LAK on r2SCAN geometries predicts that an O atom (bonded to 2 In and 1 Ga; 2.52 Å from the defect) at an O vacancy (charge 0; the missing O was bonded to 1 In and 2 Zn; nearest metals In at 1.7 Å, Zn at 1.7 Å, Zn at 2.9 Å, Ga at 3.1 Å and Ga at 3.3 Å) in low-density amorphous InGaZnO4 (5.24 g/cm³) (remark: such values missed their lab check; a learned potential made the glass) has a C_Q (e²qQ/h) of ¹⁷O of 4.22 MHz. ωB97X-D3(BJ) gives the gas-phase oxidative addition Ru(CO)3 + CH4 → RuH(CH3)(CO)3 a Hirshfeld charge at the Ru center of the product of 0.28 e. DFT-LDA gives t-Hf0.5Zr0.5O2:Sr (P42/nmc) with 3.12% Sr on the cation sublattice and 1.56% charge-compensating V_O on the O sublattice (clamped to the polar phase's (001) plane at -2% biaxial strain, in its own lowest orientation, one quasi-random Zr16Hf15SrO63 cell) (remark: not checked against measurements) a tr(ε∞)/3 of 5.35. HISS predicts that W substituting for Ga together with added H near the amorphous SiO2/amorphous InGaZnO4 interface (structural model 2) (2.5 Å into the amorphous InGaZnO4 from interface 1) (remark: one site in one model; one charge is only metastable; the glass itself may hold the carrier; the passivant doesn't stay bonded at the defect; includes a wider rearrangement of the stack; its depth differs with its charge; the same calculation in HSE06 missed its lab check) has a trap energy ET − EV for the +1/0 transition, with respect to the a-InGaZnO4 valence band of 4.06 eV. transition-state theory on rev-vdW-DF2//r2SCAN+rVV10 (no better than guessing on published processes) predicts that the initial uptake of isopropoxodimethylaluminium after the inhibitor acetylacetone (enol) (100 Pa; a layer with a one-molecule gap in each cell wherever it stays) on bare Cu(111) vs. a-SiO2 (4.1 OH/nm²) (precursor at 10 Pa) (remark: this method missed its lab check on sticking probabilities; first steps on ideal surfaces, not a film's selectivity; one patch of a glass that a learned potential made; the limits are for a further step that takes 1 s or no time; the reference surface relaxed to a lower form; the slab has a lower form; this approach missed its lab check on selectivity; uptake on Cu(111) is rough; uptake on SiO2 may be too high) has a lower limit of log10 r_uptake(Cu(111)) − log10 r_uptake(SiO2) at 250 °C of -1.3, a lower limit of log10 r_uptake(Cu(111)) − log10 r_uptake(SiO2) at 350 °C of -1.9, an upper bound of log_10(r_Cu(111)/r_SiO2), r = uptake rate, at 250 °C of -0.1 and an upper bound of log_10(r_Cu(111)/r_SiO2), r = uptake rate, at 350 °C of -0.4. r2SCAN+rVV10 predicts that the reaction O-H* + HfCp(NMe2)3 → O-Hf(C5H5)(NMe2)2* + HNMe2 (first ligand exchange) on hydroxylated monoclinic ZrO2(001), with 7.5 bridging OH per nm² (1.07 nm² cell) has a zero-point energy correction to the reaction energy (separated reactants to separated products) of 0.00 eV. PBEsol + Boltzmann transport with a constant mean free path predicts that NiCaGe2 (Cmcm, #63) (r2SCAN structure, axes c < a < b) (remark: the same calculation in r2SCAN missed its lab check) has a nH(295 K) from the magnitude of the mean Hall coefficient of 4.48 ×10²² cm⁻³ and a Hall-effect mobility at 295 K per nm of carrier mean free path of 1.06 cm²/Vs. LAK + Landauer transport gives hcp Ru asymmetric 64° GB (8 -9 1 12)/(3 2 -5 -18) with interstitial O (site ranked 116 of 159 from the most stable by a learned potential, 0.8 solute atoms per nm²) (remark: the same calculation in r2SCAN missed its lab check on pure metals' clean boundaries) a solute-induced increase in specific grain boundary resistance of 0.070 fΩ m², a resistance–area product (RA) of 0.769 fΩ m², an average reflection probability R for electrons incident from the (8 -9 1 12) grain of 56.2 %, an average reflection probability R for electrons incident from the (3 2 -5 -18) grain of 58.0 % and a Landauer G/A of 0.7428 ×10¹⁵ S/m².